DFT-r2SCAN predicts that a (110)-oriented surface of orthorhombic BaIrO₂ (Cmcm, orthorhombic) has a surface energy of 0.6 J/m2.

r2SCAN+U+rVV10 gives a (110)-oriented surface of monoclinic CuSe₂O₆ (Cc, monoclinic) (remark: may be polar) a surface energy of 0.3 J/m2.

G0W0@r2SCAN, with the vacuum from r2SCAN gives the (10-10) surface of CaY8MgSi6O26 (P3) (remark: about 2.0 eV more on a face of like energy; a learned potential puts a cut that couldn't be used 0.33 J/m² lower) an ionisation energy by G0W0 of 6.86 eV and an electron affinity by G0W0 of -0.25 eV.

DFT-r2SCAN gives a (100)-oriented surface of monoclinic FeNiP₆ (C2/m, monoclinic) (no spin) a surface energy of 1.3 J/m2.

r2SCAN+rVV10 predicts that the (100) surface of Sb(BF4)F4 (Cmcm) has a surface energy of 0.1 J/m2.

DFT-r2SCAN predicts that trigonal Cs₂Zr₇Ta₂C₆Bi₄ (P3̄, trigonal) has a density of 7.71 g/cm³, an energy above competing phases of 57 meV/atom and a cohesive energy of 6.09 eV/atom.

DFT-r2SCAN predicts that a (100)-oriented surface of cubic Ni₇O₈ (Fm3̄m, cubic) (remark: may be polar) has a surface energy of 1.2 J/m2.

DFT-HSE06 predicts that rhombohedral PbSbTeSeI (R3̄m, rhombohedral) has a calculated least direct gap of 0.85 eV.